First-principles data

DFT-r2SCAN predicts that Al3Ga2NPAs3 [No. 8] has a volume of 19.5 Å³ per atom.
r2SCAN+D4 predicts that Cs2K3NaH4Cl2 [No. 5] has a calculated band gap of 2.80 eV.
DFT-HSE06 predicts that Rb4RuO4 [No. 12] (+3.38% shear strain between [100] and [010]) has a magnetic moment of 0.22 μB per atom.
SCAN+rVV10 gives Ti3Co2PtGe3 [R32] (remark: doubtful: it includes the strain energy of another functional's geometry) an energy of mixing from TiPtGe and TiCoGe in the P-6m2 structure of -20.32 meV/atom.